Simulation summary

1. Zr₃Al₃N [Fd3̄m, cubic]: DFT-r2SCAN states at the Fermi level per eV per atom of its element (Zr 4d) 0.76, states at the Fermi level per eV per atom of its element (Al 3p) 0.21, states at the Fermi level per eV per atom of its element (N 2p) 0.12
2. V₄MoCr₃ [Pmmm, orthorhombic]: DFT-r2SCAN states at the Fermi level per eV per atom of its element (V 3d) 0.85, states at the Fermi level per eV per atom of its element (Mo 4d) 0.70, states at the Fermi level per eV per atom of its element (Cr 3d) 0.84
3. CaLaPdSi₂ [C2/m, monoclinic]: DFT-r2SCAN states at the Fermi level per eV per atom of its element (Ca 3d) 0.27, states at the Fermi level per eV per atom of its element (La 5d) 0.58, states at the Fermi level per eV per atom of its element (La 4f) 0.075, states at the Fermi level per eV per atom of its element (Pd 4d) 0.24, states at the Fermi level per eV per atom of its element (Si 3p) 0.50
4. Sc₂Au₈Ga [Immm, orthorhombic]: DFT-r2SCAN states at the Fermi level per eV per atom of its element (Sc 3d) 0.54, states at the Fermi level per eV per atom of its element (Au 5d) 0.053, states at the Fermi level per eV per atom of its element (Ga 4s) 0.083, states at the Fermi level per eV per atom of its element (Ga 4p) 0.24
5. YMn₆Ga₂Sn₄ [P6/mmm, hexagonal]: DFT-r2SCAN states at the Fermi level per eV per atom of its element (Y 4d) 0.55, states at the Fermi level per eV per atom of its element (Mn 3d) 0.44, states at the Fermi level per eV per atom of its element (Ga 4s) 0.034, states at the Fermi level per eV per atom of its element (Ga 4p) 0.24, states at the Fermi level per eV per atom of its element (Sn 5s) 0.043, states at the Fermi level per eV per atom of its element (Sn 5p) 0.26
6. LaAu5In [P4/nmm]: DFT-r2SCAN states at the Fermi level per eV per atom of its element (La 5d) 0.91, states at the Fermi level per eV per atom of its element (La 4f) 0.13, states at the Fermi level per eV per atom of its element (Au 5d) 0.079, states at the Fermi level per eV per atom of its element (In 5s) 0.13, states at the Fermi level per eV per atom of its element (In 5p) 0.44
7. BaAg4Sn6 [P-6m2]: DFT-r2SCAN states at the Fermi level per eV per atom of its element (Ba 5d) 0.37, states at the Fermi level per eV per atom of its element (Ag 4d) 0.060, states at the Fermi level per eV per atom of its element (Sn 5s) 0.095, states at the Fermi level per eV per atom of its element (Sn 5p) 0.42
8. ZrPdGa [Pnma, orthorhombic]: DFT-r2SCAN states at the Fermi level per eV per atom of its element (Zr 4d) 0.65, states at the Fermi level per eV per atom of its element (Pd 4d) 0.13, states at the Fermi level per eV per atom of its element (Ga 4s) 0.016, states at the Fermi level per eV per atom of its element (Ga 4p) 0.26
9. Ti₄Mn₃Ru [P4/mmm, tetragonal]: DFT-r2SCAN states at the Fermi level per eV per atom of its element (Ti 3d) 0.49, states at the Fermi level per eV per atom of its element (Mn 3d) 0.77, states at the Fermi level per eV per atom of its element (Ru 4d) 0.18
10. YScNi₂ [Fm3̄m, cubic]: DFT-r2SCAN states at the Fermi level per eV per atom of its element (Y 4d) 0.60, states at the Fermi level per eV per atom of its element (Sc 3d) 0.54, states at the Fermi level per eV per atom of its element (Ni 3d) 0.46
11. Fe₃Ni₇Pd₂ [C2/m, monoclinic]: DFT-r2SCAN states at the Fermi level per eV per atom of its element (Fe 3d) 0.55, states at the Fermi level per eV per atom of its element (Ni 3d) 0.97, states at the Fermi level per eV per atom of its element (Pd 4d) 0.34
12. LaIr₄Se₈ [R3̄m, rhombohedral]: DFT-r2SCAN states at the Fermi level per eV per atom of its element (La 5d) 0.042, states at the Fermi level per eV per atom of its element (La 4f) 0.056, states at the Fermi level per eV per atom of its element (Ir 5d) 0.74, states at the Fermi level per eV per atom of its element (Se 4p) 0.46